Calculated properties

compound  case  functional  remark  reaction enthalpy at 298 K [kJ/mol]
gas-phase reaction CoCp2 + Si(OH)3(Si(OH)3) → Co(Si(OH)3)Cp + Si(OH)3(cyclo[CHCHCHCHCH])  second reactant: a molecular model of an oxygen vacancy, which is an Si-Si bond; surface modeled: silica  PW6B95-D3(BJ)//ωB97X-D3(BJ)  not checked against measurements; a ground state's spin is unsure  122.3
the gas-phase ligand exchange BH2Br + SiH4 → BH3 + SiH3Br  -  r2SCAN-D4//ωB97X-D3(BJ)  not checked against measurements  9.3
gas-phase oxidative addition Ru(PhEt) + H2S → RuH(PhEt)(SH)  PhEt: ethylbenzene  r2SCAN-D4//ωB97X-D3(BJ) (ωB97X-V for some structures)  the same calculation in ωB97M-V missed its lab check on transition metals' reaction enthalpies  -269.8
gas-phase formation of Ga(C2H5)2(CH3) and Zn(C2H5)(CH3) from Ga(C2H5)(CH3)2 and Zn(C2H5)2 via ligand exchange  -  CCSD(T)//ωB97X-D3(BJ)  not checked against measurements  -5.3